1. diamond-cubic Ge (space group Fd-3m), vacancy of Ge next to interstitial H, at the measured lattice, charge 0, spin 1/2, about Cs symmetry, nucleus: Ge with 3 Ge at 2.46 to 2.55 Å and 1 H at 2.72 Å, 3.57 Å from the atom with the most spin, mean of 2 alike: DFT-HSE06 (remark: probably depends on the cell's size; sensitive to the k-mesh; the isotropic part lacks core polarization) smallest-magnitude principal value of the ⁷³Ge hyperfine tensor -30.5 MHz, intermediate-magnitude principal value of the ⁷³Ge hyperfine tensor -31.4 MHz, ⁷³Ge principal hyperfine coupling constant (largest in magnitude) -36.9 MHz